crystal  symmetry  case  theory  lowest zone-center optical phonon frequency (MLIP, imaginary shown as negative) [cm⁻¹]  highest Γ-point phonon frequency without LO-TO splitting (machine-learning potential) [cm⁻¹]  phonon ω_min over cell-doubling q (ML potential, < 0 if imaginary) [cm⁻¹]  most negative phonon frequency (MLIP, 0 if no imaginary modes) [cm⁻¹]  highest phonon frequency from a machine-learned interatomic potential [cm⁻¹]  mean phonon frequency ⟨ω⟩ (MLIP) [cm⁻¹]
YBiCl6  P-3  -  PET-MAD, harmonic (on a structure that the potential relaxed and DFT didn't)  43  266  15  0  291  156
LiYbAs  P-62m  -  a learned potential, harmonic, on a structure that the potential relaxed and DFT didn't  75  377  43  0  384  182
AgNiPt2O6  Immm  -  PET-OMat, harmonic, on a structure that the potential relaxed and DFT didn't  97  695  30  0  695  354
Ti3Ta2Tc3  P4mm  -  PET-MAD, harmonic (on a structure that the potential relaxed and DFT didn't)  59  288  23  0  289  180
NaCuSe  P4/nmm  element: Cu  PET-MAD, harmonic (on a structure that the potential relaxed and DFT didn't)  66  184  33  0  207  127
GdAlWO6  P-31c  -  a learned potential, harmonic, on a structure that the potential relaxed and DFT didn't  96  825  7  0  842  396
InTaS3I  Cmc21  -  PET-OMat, harmonic, on a structure that the potential relaxed and DFT didn't  4  396  2  0  396  179
Li3MgCo4O8  R-3m  -  PET-OMat, harmonic, on a structure that the potential relaxed and DFT didn't  175  561  81  0  607  371